Simulation summary

HISS predicts that the (11-20) surface of InGa4NAs4 (R3m) (3.9 Å film) (remark: doubtful: it includes the strain energy of another functional's geometry) has a surface energy of 0.52 J/m2.
HSE06 predicts that the AlInN2 (010) surface (Pna21, No. 33) (10.0 Å film) has a surface energy of 1.91 J/m2.